{"formula": "zinc-blende ZnTe", "case": "neutral interstitial Te (Teᵢ), 32 atoms per supercell", "xc": "DFT (PBE)", "calculated widest gap near the Fermi level [eV]": 0.896, "calculated gap between filled and empty levels [eV]": 0.896, "measured": "undoped ZnTe (F-43m): band gap = 2.2 eV (approximate)"}
{"formula": "wurtzite gallium mononitride", "sg": "#186", "xc": "HSE06@PBE", "calculated widest gap near the Fermi level [eV]": 3.201, "calculated gap between filled and empty levels [eV]": 3.201, "measured": "band gap = 3.39 eV (bulk)"}
{"formula": "LuScSi₂O₇", "sg": "#5", "case": "neutral O vacancy defect (v_O) (site 3 of 4), 33 atoms per supercell", "xc": "r²SCAN+rVV10", "calculated widest gap near the Fermi level [eV]": 4.325, "calculated gap between filled and empty levels [eV]": 4.325}
{"formula": "GeSb2Te4", "sg": "R3m", "case": "Ag substituting for Ge, 1 in 4", "xc": "rev-vdW-DF2", "calculated widest gap near the Fermi level [eV]": 0.236, "calculated gap between filled and empty levels [eV]": 0.000}